Simulation summary

tin(IV) selenide, two-dimensional crystal, +1.2% in-plane biaxial strain
functional: PBE
ionization potential: 6.15 eV

WMoSi4 in Cmmm, +3% biaxial strain in the (100) plane, other dimensions held
functional: PBE
remark: doubtful
density of states within about 0.2 eV of the Fermi level: 0.101 states/eV per atom

monoclinic WNb5 in P2/m
functional: PBEsol
density: 10.50 g/cm³
mean distance to the nearest neighbour: 2.787 Å
lattice constant a: 2.808 Å
lattice constant b: 4.575 Å
lattice constant c: 7.982 Å
β of the conventional cell: 90.10 °

ReMoN2O2 in Pc
functional: r²SCAN
density of states within about 0.4 eV of the Fermi level: 0.303 states/eV per atom